| compound | space group | case | theory | calculated smallest valence-to-conduction band gap at the same k-point [eV] |
|---|---|---|---|---|
| Ga₄TeSeS₂ | P3m1 | (0001) in-plane biaxial strain of -2.4% | PBEsol0 | 1.616 |